Task: estimate the r2SCAN result for a (0 0 1)-oriented Au2GeSb surface in Pmmn (14.8 Å slab).
Answer: surface energy per unit area 0.32 J/m²

Q: What does LDA give for D019 WIr3 in P63/mmc?
A: The average DOS within approximately ±0.4 eV of the Fermi level is 0.576 states/eV per atom.

Q: What does PBEsol give for Fr2Te3 in Cmc2_1?
A: The volume per atom is 44.1 Å3/atom.

Q: What does SevenNet-l3i5 (machine-learned potential) give for a neutral vacancy on the Y sublattice (site 1 of 2) in Y6InTe5 in C2/m (36-atom supercell, referenced to the pure elements)?
A: The E_form is 1.06 eV.

Q: What does SevenNet-l3i5+D3(BJ) (machine-learned potential) give for a Pb substitutional on Ge (site 3 of 7) in Sn7Ge7Si2 in P3m1 (1/21 substitution)?
A: The substitutional energy is 0.77 eV.

Q: What does PBEsol give for a (001) slab of TaNb2 (~10 Å thick, outermost Nb replaced by V)?
A: The electron work function is 3.61 eV.

Q: What does vdW-DF2 give for a C substitutional on N (site 3 of 5) in YSc7N8 in P4/mmm (12.5% C doping)?
A: The calculated HOMO-LUMO energy gap ΔEHL is 0.000 eV.

Q: What does HSE06 give for a neutral vacancy on the Te sublattice (4-fold site) in Pd3Te4 in C2/m (simulation box of 28 atoms)?
A: The average DOS within approximately ±0.4 eV of the Fermi level is 0.406 states/eV per atom.